Computed values

Calculations on Ta₂MoPd₉ [P4/mmm] with PBEsol yield a formation energy of -0.2 eV/atom.
Calculations on Cr₄FeAl₂O [P-3m1] with SevenNet-0 (machine-learned potential) (remark: doubtful: it relaxed to a cell whose proportions differ from the given one's by over 8%; without LO-TO splitting) yield a highest zone-center phonon frequency of 946 cm-1.
With PBEsol, we obtain for SrCaFeN₂ [C2/m] a hole mass (harmonic mean over directions) of 0.907 m_e and a largest spin moment on one atom of 2.073 μB.
Calculations on Sr5PbSe6 [P-31m] (on the lattice of Sr5PbTe6) with r2SCAN0 yield a calculated smallest direct gap of 3.924 eV.